Calculated properties

Calculations on the band of the Si-H stretch of SiH2 bonded to Ge and Si (one mode per cell) at the reacting site after the step Si2H6(g) → Si2H5* + H* (at the two atoms of one dimer (bare Si and bare Ge)) on clean 2×1-reconstructed Si(001) surface (2.4 nm² cell) with r2SCAN+rVV10 (remark: the product may have lower forms) yield a mean internuclear distance r of the bonds taking part in the stretch of 1.488 Å and a Cartesian force constant of the bonded pair projected onto the bond axis of 16.4 eV/Å². With PBEsol, we obtain for the band of the Ge-Si stretch of SiH3 bonded to Ge (one mode per cell) at the reacting site after the step SiH4(g) → SiH3* + H* (at two bonded surface atoms (bare Ge and bare Ge)) on H-terminated Ge(110) (apart from the reaction site) (1.4 nm² cell) (remark: the product may have lower forms) a mean internuclear distance r of the bonds taking part in the stretch of 2.390 Å. Calculations on the band of the N-H stretch of weakly hydrogen-bonded NH bonded to Al and Si (one mode per cell) at the reacting site after the step N-H* + SiMe3(NMe2) → N-SiMe3* + HNMe2 on AlN(10-10) passivated with one NH2 group on every outermost Al and one H atom on every outermost N (0.9 nm² cell) with rev-vdW-DF2 (remark: the product may have lower forms) yield a mean internuclear distance r of the bonds taking part in the stretch of 1.032 Å. With PBEsol, we obtain for the band of the symmetric C-H stretch of CH2 bonded to two C (mixed with the symmetric C-H stretch of CH3 bonded to C; one mode per cell) at the reacting site after the step O-H* + Si(nPr)Cl3 → O-Si(nPr)Cl2* + HCl on α-cristobalite SiO2(101) with 4.9 single silanols per nm² (1.6 nm² cell) (remark: the product may have lower forms) a mean internuclear distance r of the bonds taking part in the stretch of 1.106 Å. Calculations on the band of the symmetric C-H stretch of CH3 bonded to N (3 modes per cell) at the reacting site after the step Hf(NEtMe)4 → Hf(NEtMe)3* + NEtMe* on bare (0001) surface of β-Si3N4 (1.5 nm² cell) with r2SCAN+rVV10 (remark: the product may have lower forms) yield a mean internuclear distance r of the bonds taking part in the stretch of 1.098 Å and a Cartesian force constant of the bonded pair projected onto the bond axis of 28.3 eV/Å². Calculations on the band of the antisymmetric Si-Cl stretch of Cl bonded to Si (one mode per cell) at the reacting site after the step SiH2Cl2(g) → SiHCl2* + H* (at the two atoms of one dimer (bare Si and bare Si)) on clean Si0.25Ge0.75(001)-2×1 (2.5 nm² cell) with rev-vdW-DF2 (remark: the product may have lower forms) yield a mean internuclear distance r of the bonds taking part in the stretch of 2.076 Å. Calculations on the band of the O-H stretch of OH bonded to three Al (7 modes per cell) on chlorinated α-Al2O3(0001), with 5.1 terminal Cl and 5.1 bridging OH per nm² (1.4 nm² cell) with PBEsol yield a mean internuclear distance r of the bonds taking part in the stretch of 0.986 Å. With PBEsol, we obtain for the band of the Hf-O stretch of OH bonded to Hf (mixed with the torsion of OH bonded to Hf; one mode per cell) at the reacting site after the step (O)2HfCl2* + H2O → (O)2HfCl(OH)* + HCl (earlier: HfCl4 binds at O-H and loses Cl as HCl, then the grafted group loses Cl as HCl to another O-H) on hydroxyl-terminated monoclinic HfO2(-111) with 2.3 terminal and 2.3 bridged OH per nm² (1.3 nm² cell) (remark: the product may have lower forms) a mean internuclear distance r of the bonds taking part in the stretch of 2.044 Å. Calculations on the band of the O-H stretch of OH bonded to two Sr (4 modes per cell) on hydroxylated tetragonal SrTiO3(001), SrO-ended, with 3.3 OH that bridge two Sr and 3.3 lattice OH per nm² (1.2 nm² cell) with PBEsol (remark: the real surface's full reconstruction is left out) yield a mean internuclear distance r of the bonds taking part in the stretch of 0.968 Å. Calculations on the band of the antisymmetric C-H stretch of CH3 bonded to Si (6 modes per cell) at the reacting site after the step Si-H* + SiMe3(NMe2) → Si-SiMe3* + HNMe2 on H-passivated 4H-SiC(0001) with one H per top-layer Si atom (1.0 nm² cell) with rev-vdW-DF2 (remark: the product may have lower forms) yield a mean internuclear distance r of the bonds taking part in the stretch of 1.101 Å. Calculations on the band of the antisymmetric Ga-F stretch of F bonded to two Ga (mixed with the skeletal bend at Ga bonded to two F and three O; 4 modes per cell) on fluorinated β-Ga2O3(010), with 2.9 terminal F and 8.7 bridging F per nm² (1.4 nm² cell) with r2SCAN+rVV10 yield a mean internuclear distance r of the bonds taking part in the stretch of 1.854 Å. With r2SCAN+rVV10, we obtain for the band of the Ga-O stretch of OH bonded to Ga (mixed with the antisymmetric Ga-N stretch of NH bonded to three Ga; skeletal bend at NH bonded to three Ga; 6 modes per cell) on GaN(10-10), with one OH on each top Ga and one H on each top N (1.0 nm² cell) a mean internuclear distance r of the bonds taking part in the stretch of 1.828 Å, a Cartesian force constant of the bonded pair projected onto the bond axis of 16.4 eV/Å² and a relative contribution of the named vibration to the band of 68 %.